Computed values

With r²SCAN, we obtain for Pd14AgSn (P4/mmm) a L* (CIELAB colour) of 85, an a* coordinate in CIELAB color space of 1, a color parameter b* of 4 and a C* of 4.
With r²SCAN, we obtain for Cu5AuGa2 (I4/mmm) a L* (CIELAB colour) of 86, an a* coordinate in CIELAB color space of -4, a color parameter b* of 8 and a C* of 9.
Calculations on IrCuSn4 (I4/mcm) with r²SCAN yield a L* (CIELAB colour) of 82, an a* coordinate in CIELAB color space of -1, a color parameter b* of 0.00 and a C* of 1.
With r²SCAN, we obtain for Ti4GaP (P4/mcc) a L* (CIELAB colour) of 79, an a* coordinate in CIELAB color space of -1, a color parameter b* of 7 and a C* of 7.